wurtzite ZnO with Mg on 25% of the cation sites, with the dopants filling whole columns along c, stress-free, Zn36Mg12O48 cell, single domain | PBEsol (remark: not checked against measurements) | elastic constant C11: 199 GPa | elastic constant C12: 117 GPa | elastic constant C13: 104 GPa | elastic constant C33: 198 GPa | elastic constant C44: 39 GPa
fluorite-type CoSi2 (space group #225), (As_Si–V_Si) defect complex, in the lowest-energy configuration along its migration path | r2SCAN (remark: a rival form or path lies close; not checked against measurements) | lowest eigenvalue of the elastic dipole tensor (positive for lattice expansion): -3.4 eV | middle principal value of the elastic dipole tensor Pij (positive = expands the crystal): -3.3 eV | highest principal component of the elastic dipole tensor, P_max (positive for expansion of the host): 0.0 eV
F-covered Pt(111) (8.4 F atoms per nm² on the terrace), etch step *PtF3 + *F → PtF4(g) (the Pt is an adatom, and takes F from the terrace), in-plane supercell area: 1.07 nm2 | rev-vdW-DF2//r2SCAN+rVV10 (remark: not checked against measurements; the open-shell product is less sure) | E_des of the gaseous product: 1.95 eV | desorption energy of the gaseous product from its lowest adsorbed form found: 2.13 eV
aqueous [MoF(OH)3(H2O)2], octahedral, triplet | B3LYP-D4/C-PCM with 12 explicit outer waters | mean length of the Mo–F bonds: 2.023 Å | average Mo–O distance to the hydroxo ligands: 1.950 Å | Mo–water bond distance (avg.): 2.228 Å | number of solute–outer water hydrogen bonds with the solute as donor: 6 | no. of H-bonds accepted from outer H₂O: 6
bare Co(0001), reaction Ti(NMe2)4 → Ti(NMe2)3* + NMe2* (Ti(NMe2)4 = tetrakis(dimethylamido)titanium), 0.84 nm² cell, gas at 10 Pa | transition-state theory on r2SCAN+rVV10 (remark: this method missed its lab check on sticking probabilities; crowded by its periodic images; the saddle may be that of another motion) | log10 of the attempt frequency for reaction from the adsorbed state in s⁻¹ at 250 °C: 12.7 | log10 of the rate constant from the adsorbed state in s⁻¹ at 250 °C: 7.5
amorphous In-Zn oxide (In:Zn = 1:3), O atom (neighbours Zn at 1.99 Å (which has 4 O), Zn at 2.01 Å (4 O), Zn at 2.03 Å (3 O), Zn at 2.04 Å (4 O); 3.33 Å from the defect) at an O vacancy holding two H (charge 0; as two H on metals; the missing O was bonded to 2 In and 2 Zn; nearest metals Zn at 1.9 Å, Zn at 2.3 Å, In at 2.4 Å, In at 2.6 Å and Zn at 2.7 Å) | r2SCAN (remark: such values missed their lab check; a learned potential made the glass; includes a lasting rearrangement of the glass) | NQCC C_Q for ¹⁷O: 4.02 MHz | asymmetry ηQ of the quadrupole coupling tensor: 0.55
amorphous Al2O3 with 7.2 OH per nm², trimethylaluminium adsorbed, 1.11 nm² cell | optB88-vdW//r2SCAN+rVV10 (remark: not checked against measurements; includes a surface proton's move; one patch of a glass that a learned potential made; the slab has a lower form) | molecular adsorption energy, E(surface + molecule) − E(surface) − E(molecule): -1.78 eV
4H-SiC (space group P63mc), Ru on C's site, 4H polytype, quasi-cubic (k) C site, neutral, 1e20 defects/cm³ | HSE06 (partly with r2SCAN force constants) + T-matrix and Boltzmann transport (remark: the same calculation in r2SCAN missed its lab check; from a small supercell, whose images affect the defect strongly; rough, as it relaxed to another structure than r2SCAN's; that move may be an artifact of one k-point) | average defect scattering rate of 2 THz phonons from the force-constant difference alone: 0.19 ns⁻¹ | average defect scattering rate of 3 THz phonons from the force-constant difference alone: 1.1 ns⁻¹ | average defect scattering rate of 4 THz phonons from the force-constant difference alone: 6.6 ns⁻¹ | average defect scattering rate of 6 THz phonons from the force-constant difference alone: 72 ns⁻¹ | average defect scattering rate of 8 THz phonons from the force-constant difference alone: 130 ns⁻¹ | average defect scattering rate of 12 THz phonons from the force-constant difference alone: 140 ns⁻¹
palladosilicide (Pd2Si), grain-boundary-free, perfectly rough surfaces (p = 0), orientationally averaged | r2SCAN + SOC + a Boltzmann size-effect model (remark: not checked against measurements; its bulk resistivity comes from a calculation that missed its lab check; the phonons aren't converged) | ρ_film (5 nm, 295 K): 41.9 uOhm cm | ρ_film (10 nm, 295 K): 32.6 uOhm cm | ρ_film (20 nm, 295 K): 27.7 uOhm cm | ρ_film (50 nm, 295 K): 24.8 uOhm cm
the gas-phase dissociative electron attachment e⁻ + Ta(OMe) → Ta + OCH3⁻ | ωB97M-V//ωB97X-D3(BJ) (remark: not checked against measurements; includes a large, rough spin-orbit shift; an atom's spin-orbit lowering may be too small) | thermodynamic threshold energy at 0 K: 2.76 eV
electron-induced dipolar dissociation (DD) of an isolated MgH molecule into Mg⁺ and H⁻ | B2GP-PLYP-D3(BJ)//ωB97X-D3(BJ) (remark: not checked against measurements) | thermodynamic threshold energy at 0 K: 8.26 eV
HfSiO4 (amorphous), reaction Si-O + H2O → Si-OH + H-O of one molecule with one Si-O bond, single site chosen for a low-energy product: bond length 1.68 Å, Si under attack with 4 O neighbors, departing O with 2 Si neighbors and a bond angle of 130° | PBE0-D3(BJ) on r2SCAN+rVV10 geometries (remark: the same calculation in r2SCAN+rVV10 missed its lab check on reaction energies; a learned potential made the glass; other bonds change too; the search is unsure in glasses with a metal) | reaction energy relative to the gas-phase molecule and the pristine glass (negative = exothermic): -0.96 eV
one Sb atom on a free-standing octahedral (1T) HfSe2 monolayer missing one Se atom from the upper face and a nearest Se atom from the lower face, adsorbed state, 46-atom supercell of the sheet | HSE06+rVV10 on r2SCAN+rVV10 geometries (remark: the spin state depends on the k-mesh) | highest occupied molecular orbital (HOMO) energy with respect to the vacuum on the atom's side of the sheet: -5.11 eV | lowest unoccupied eigenvalue aligned to the electrostatic vacuum potential on the atom's side: -4.79 eV
gas-phase AlCl⁺ production via e⁻ + AlCl(SH) → AlCl⁺ + SH + 2e⁻ | PBE0-D3(BJ)//ωB97X-D3(BJ) (remark: not checked against measurements) | thermodynamic threshold energy at 0 K: 11.28 eV
the gas-phase reaction TaMe → Ta + Me | a collision-limit estimate on PBE0-D3(BJ) (remark: not checked against measurements; spin-orbit coupling is treated only roughly) | maximum possible log10 k∞ at 200 °C, k∞ in s⁻¹: -8.4 | maximum possible log10 k∞ at 300 °C, k∞ in s⁻¹: -4.3 | maximum possible log10 k∞ at 400 °C, k∞ in s⁻¹: -1.4
a-SiO2 with a surface OH coverage of 4.1 per nm², reaction [C7H17NO2Si]H* + MoCl5 → [C7H17NO2Si]MoCl4* + HCl at a full inhibitor layer of (3-aminopropyl)triethoxysilane (bound by APTES + H* → SiC7H18NO2* + C2H6O; 1.4 per nm²), 1.45 nm² periodic slab model | rev-vdW-DF2//r2SCAN+rVV10 (remark: not checked against measurements; an unconfirmed saddle; one patch of a glass that a learned potential made; the slab has a lower form) | transition-state energy relative to the separated reactants: -0.11 eV | ETS − EIS, with the adsorbed state as initial state (IS): 0.51 eV
Al(C2H5)3Br* → Al(C2H5)2Br* + C2H5* on Al-terminated Al3Ti(110) | harmonic transition-state theory on rev-vdW-DF2 (remark: this method missed its lab check on barriers; only an estimate, as no saddle converged; a reactant or product has no intact minimum) | log10(k1/s⁻¹), forward step, T = 200 °C: 9.2 | log10(k1/s⁻¹), forward step, T = 300 °C: 9.8 | log10(k1/s⁻¹), forward step, T = 400 °C: 10.3
gaseous HfO(OH)⁺, singlet, cation of: hydroxooxohafnium | ωB97X-D3(BJ) | mode 1 harmonic frequency (6 modes sorted low to high): 231 cm-1 | mode 2 harmonic frequency (6 modes sorted low to high): 536 cm-1 | mode 3 harmonic frequency (6 modes sorted low to high): 604 cm-1 | mode 4 harmonic frequency (6 modes sorted low to high): 766 cm-1 | mode 5 harmonic frequency (6 modes sorted low to high): 1024 cm-1 | mode 6 harmonic frequency (6 modes sorted low to high): 3885 cm-1
Rh(CH2CHCHCH2)Cp adsorbed on Rh(211) | detailed balance with unit sticking on rev-vdW-DF2 (remark: this method missed its lab check on binding energies) | base-10 logarithm of the desorption rate constant in s⁻¹ at 200 °C: -23.7 | base-10 logarithm of the desorption rate constant in s⁻¹ at 300 °C: -16.5 | base-10 logarithm of the desorption rate constant in s⁻¹ at 400 °C: -11.4
a-TiO2 with a surface OH coverage of 4.1 per nm², reaction Hf(NMe2)4 → Hf(NMe2)3* + NMe2* (Hf(NMe2)4 = tetrakis(dimethylamido)hafnium), A = 1.46 nm², P = 10 Pa | transition-state theory on rev-vdW-DF2//r2SCAN+rVV10 (remark: this method missed its lab check on sticking probabilities; one patch of a glass that a learned potential made; the product can fall back, so it assumes a further step that takes 1 s; with estimated vibrations) | log10 of the net rate per site in s⁻¹ at 150 °C, for this reaction in the absence of competing ones: -5.1 | log10 of the net rate per site in s⁻¹ at 250 °C, for this reaction in the absence of competing ones: -6.8 | log10 of the net rate per site in s⁻¹ at 350 °C, for this reaction in the absence of competing ones: -8.7 | log10 of the net rate per site in s⁻¹ at 450 °C, for this reaction in the absence of competing ones: -10.2
formation of 2 H* from surface-bound H2 on the (111) facet of Ir with an adlayer of 3.1 acetylacetonate ligands per nm², 1.61 nm² cell, acac: acetylacetonate | RPBE//rev-vdW-DF2 (remark: the layer has a lower arrangement that the search missed; the search may have missed a lower arrangement of the layer; no saddle, as the path falls straight to the products) | apparent activation energy along the proposed path, relative to the reactant in the gas phase: 0.25 eV
slab model of the tetragonal HfO2 (101) surface (P42/nmc, free-standing, 6 cation layers), indexed on a 3.6 × 3.6 × 5.2 Å cell, bare, doped with 1 Ti for Hf per 45 Å² cell, dopants in the second cation layer | PBEsol on r2SCAN+rVV10 geometries (remark: the same calculation in r2SCAN+rVV10 missed its lab check; the doped film is only metastable) | Ti segregation energy relative to the film centre (negative if favourable): -0.083 eV per Ti
the aqueous cleavage of the Si-N bond of Si(NHSiH3)2(OH)-NHSiH3 (a cluster model of silicon nitride) by water (helped by H2SO4), 3 further explicit waters, etchant at 1 mol/L, its parts already together, an alternative to the lowest path found, associative path | r2SCAN-D4/SMD//B3LYP-D4 (remark: this method missed its lab check; ωB97M-V's Si-N barriers are far below those from measured etch rates) | activation free energy at 25 °C (largest rise from the reactants or any earlier minimum): 37.1 kJ mol⁻¹
free-standing (111) slab of monoclinic (P21/c) Hf0.5Zr0.5O2 with 5 cation layers, layer-by-layer Hf/Zr alternation, 2 O-to-NH substitution(s) per surface in a 49 Å² cell | r2SCAN+rVV10 (remark: the same calculation in HSE06 missed its lab check; sensitive to the arrangement of H; the k-mesh can miss a band edge) | ionisation energy I from bulk Ev (mean of top and bottom faces): 6.31 eV
bare Cu(111), ordered monolayer of the carboxylic acid C13H10O2 (R-COOH → RCOO* + ½ H2, R = biphenyl-4-yl), 3.64 molecules per nm², 1 per cell | rev-vdW-DF2 (remark: this kind of calculation missed its lab check) | monolayer height, measured from the uncoated surface's highest atom to the molecules' highest atom with H omitted: 9.6 Å
gaseous MgH(OEt), name: ethoxohydridomagnesium | ωB97M-V without VV10//ωB97X-D3(BJ) (remark: not checked against measurements) | average static electronic dipole polarizability: 8.64 Å3
diamond cubic Si, (C_Si–Pt_Si) defect complex, charge -1, spin 1/2, about Cs symmetry, nucleus: Si with 1 Pt at 2.34 Å and 3 Si at 2.36 to 2.41 Å, 2.34 Å from the atom with the most spin, mean of 2 alike | HSE06 (remark: rough, as it's sensitive to the k-mesh; the isotropic part lacks core polarization) | ²⁹Si principal hyperfine coupling constant (smallest in magnitude): -22.1 MHz | ²⁹Si principal hyperfine coupling constant (intermediate in magnitude): -23.8 MHz | largest-magnitude principal value of the ²⁹Si hyperfine tensor: -34.8 MHz
gas-phase dissociative electron attachment e⁻ + TiF4(NCMe) → TiF3(NCMe)⁻ + F, NCMe: acetonitrile | PBE0-D3(BJ)//ωB97X-D3(BJ) (remark: not checked against measurements; a ground state's spin is unsure) | thermodynamic threshold energy at 0 K: 4.25 eV
amorphous InGaZnO4 (cooled at 270 K/ps), In atom (bonded to 5 O; 3.76 Å from the defect) at interstitial H (charge -1; as H on metal; nearest metals Ga at 1.6 Å, Ga at 2.2 Å, In at 2.2 Å, Ga at 2.8 Å and Zn at 3.0 Å) | HSE06 on r2SCAN geometries (remark: such values missed their lab check, which had only other elements; a learned potential made the glass; usually not the lowest form at this charge) | indium-115 quadrupolar coupling C_Q: -172 MHz
cubic C (space group #227), Sc_C, charge state -1 | r2SCAN | Sc displacement from the ideal lattice site: 0.00 Å
gaseous AsCl, name: arsenic monochloride | CCSD(T)//ωB97X-D3(BJ) (remark: not checked against measurements) | vertical ionization energy: 9.04 eV | IP_ad: 8.95 eV | EA_vert: 1.14 eV | EA_ad: 1.29 eV | VDE of the anion: 1.38 eV
initially clean Pd(110) after adsorption of 9.3 Cl atoms per nm², in-plane supercell area: 0.86 nm2 | r2SCAN+rVV10 (remark: a rebuilt layer, which a real surface needn't reach; its electronic state is in doubt; r2SCAN+rVV10's magnetism here may be an artefact) | mean Bader charge before modification of surface Pd bonded to 1 Cl of the added atoms: 0.00 e | mean atoms-in-molecules (AIM) Bader charge after the modification for surface Pd having 1 added Cl in its coordination shell: 0.12 e | mean Pd–Pd back-bond length before modification, for back bonds that stay intact, surface Pd bonded to 1 of the added Cl: 2.739 Å | mean Pd–Pd back-bond length after modification, intact back bonds of surface Pd bonded to 1 added Cl: 2.754 Å